DFT results

With GGA-PBEsol, we obtain for Co substituting for Ni (12-fold site) in Ni2Cu3Al5 in Cm (16.7% Co) a lattice constant a of 11.78 Å, a lattice constant b of 3.993 Å, a lattice constant c of 6.657 Å, a mean distance from the doped site to its 12 nearest neighbours of 2.555 Å and a change in volume per atom of -0.111 %. With GGA-PBEsol, we obtain for hexagonal NbMoN₂ in P6̄m2, no. 187 a lattice constant a of 2.892 Å and a lattice constant c of 5.670 Å. Calculations on the Y_Sc defect in hexagonal Sc₃Al in P6₃/mmc, no. 194 (8.33% Y) with r²SCAN yield a lattice constant a of 6.371 Å, a lattice constant c of 5.063 Å, a mean distance from the doped site to its 12 nearest neighbours of 3.189 Å and a change in volume per atom of 2.146 %. With GGA-PBE, we obtain for tetragonal KLaTi₂O₆ in I4̄2m, no. 121 a lattice constant a of 5.532 Å, a lattice constant c of 7.937 Å, a density of 5.055 g/cm³, a mean distance to the nearest neighbour of 2.104 Å and a shortest distance between two atoms of 1.979 Å. With GGA-PBEsol, we obtain for the In_Ga defect (site 4 of 4) in trigonal Ga₄Al₂PAs₅ in P3m1, no. 156 (1 in 12) a lattice constant a of 3.984 Å, a lattice constant c of 19.72 Å, a mean distance from the doped site to its 4 nearest neighbours of 2.593 Å and a change in volume per atom of 1.257 %. With rev-vdW-DF2, we obtain for Fe substituting for Mo in 3R-MoTe2 in R3m (8.33% Fe) a lattice constant a of 3.541 Å, a lattice constant c of 21.04 Å, a mean distance from the doped site to its 6 nearest neighbours of 2.617 Å and a change in volume per atom of -0.329 %. With GGA-PBEsol, we obtain for orthorhombic Fe₂CoNi in Pmmm, no. 47 a lattice constant a of 2.480 Å, a lattice constant b of 3.481 Å, a lattice constant c of 4.987 Å, a density of 8.846 g/cm³, a mean distance to the nearest neighbour of 2.472 Å and a mean distance from Fe to its 12 nearest neighbours of 2.478 Å. Calculations on P substituting for O (site 3 of 3) in BaSrTi2O6 in Amm2 (16.7% P) with GGA-PBE yield a lattice constant a of 8.783 Å, a lattice constant b of 5.868 Å, a lattice constant c of 5.963 Å, a mean distance from the doped site to its 2 nearest neighbours of 2.557 Å and a change in volume per atom of 19.07 %. With GGA-PBE, we obtain for rhombohedral Si₂CGe in R3m, no. 160 a lattice constant a of 3.428 Å and a lattice constant c of 18.00 Å. With GGA-PBE, we obtain for trigonal Ti₃CN₂ in P3̄m1, no. 164 a lattice constant a of 3.023 Å and a lattice constant c of 7.408 Å. Calculations on trigonal SnTi₂S₆ in P3̄m1, no. 164 with PBE+D3(BJ) yield a lattice constant a of 3.481 Å and a lattice constant c of 16.94 Å. With GGA-PBEsol, we obtain for rhombohedral GeSi₇ in R3m, no. 160 a lattice constant a of 3.861 Å and a lattice constant c of 37.78 Å. With GGA-PBEsol, we obtain for Nb substituting for Mo in WMoO6 in P4cc (1 in 4) (remark: doubtful: the cells may differ in a second way, such as a distortion that only some of them made, so their differences needn't come from the stated change) a lattice constant a of 5.317 Å and a change in volume per atom of 4.611 %. Calculations on rhombohedral NaNO₃ in R32, no. 155 with GGA-PBE yield a lattice constant a of 5.129 Å and a lattice constant c of 8.932 Å. With GGA-PBE, we obtain for trigonal CdHgZn₂S₄ in P3m1, no. 156 a lattice constant a of 4.015 Å, a lattice constant c of 13.31 Å, a density of 5.113 g/cm³, a mean distance to the nearest neighbour of 2.432 Å and a shortest distance between two atoms of 2.343 Å. Calculations on tetradymite Bi₂Te₂S with r2SCAN+D3(BJ) yield a lattice constant a of 4.255 Å, a lattice constant c of 30.41 Å, a density of 7.368 g/cm³, a mean distance to the nearest neighbour of 3.015 Å and a mean spacing of the layers of 10.14 Å. Experimentally, it has a = 4.238, c = 29.589 Å (tetradymite) and a density of 7.332 g/cm³ (tetradymite, natural mineral). With r²SCAN, we obtain for the Zn_Ga defect in rhombohedral InGaSe₃ in R32, no. 155 (1 in 6) a lattice constant a of 6.720 Å, a lattice constant c of 18.18 Å, a mean distance from the doped site to its 6 nearest neighbours of 2.674 Å and a change in volume per atom of 0.057 %. With GGA-PBEsol, we obtain for hexagonal Sc₃NTe₃ in P6̄2m, no. 189 a lattice constant a of 7.078 Å and a lattice constant c of 3.808 Å. Calculations on a boron atom occupying a zinc lattice site (site 3 of 3) in trigonal Zn<sub>3</sub>Hg<sub>3</sub>S<sub>5</sub>Se in P3m1 (1 in every 9 substituted) with GGA-PBEsol yield a lattice constant a of 3.951 Å, a lattice constant c of 19.89 Å, a mean distance from the doped site to its 4 nearest neighbours of 1.991 Å and a change in volume per atom of -1.501 %. Calculations on the Cl_Se defect (site 2 of 3) in trigonal WMoSSe₃ in P3m1, no. 156 (1 in 12) with PBE+D3(BJ) yield a lattice constant a of 3.232 Å, a lattice constant c of 12.57 Å, a mean distance from the doped site to its 3 nearest neighbours of 2.516 Å and a change in volume per atom of -1.062 %. With GGA-PBE, we obtain for rock-salt InSe in Fm3̄m, no. 225 a lattice constant a of 5.909 Å, a density of 6.239 g/cm³, a mean distance to the nearest neighbour of 2.954 Å and a shortest distance between two atoms of 2.954 Å. As measured, InSe (rhombohedral, R3m) has a density of 5.59 g/cm³. With GGA-PBE, we obtain for CdZnSe2 in P3m1 a lattice constant a of 4.198 Å, a lattice constant c of 6.938 Å, a density of 5.263 g/cm³, a mean distance to the nearest neighbour of 2.534 Å and a shortest distance between two atoms of 2.480 Å. Calculations on Pt substituting for Pd in PdAu2In3 in Cmmm (1 in 6) with GGA-PBEsol yield a lattice constant a of 9.490 Å, a lattice constant b of 14.53 Å, a lattice constant c of 3.665 Å, a mean distance from the doped site to its 9 nearest neighbours of 2.849 Å and a change in volume per atom of 0.077 %. Calculations on Ga2Al3As5 in R3m with GGA-PBE yield a lattice constant a of 4.059 Å, a lattice constant c of 49.68 Å, a density of 4.182 g/cm³, a mean distance to the nearest neighbour of 2.483 Å and a shortest distance between two atoms of 2.481 Å.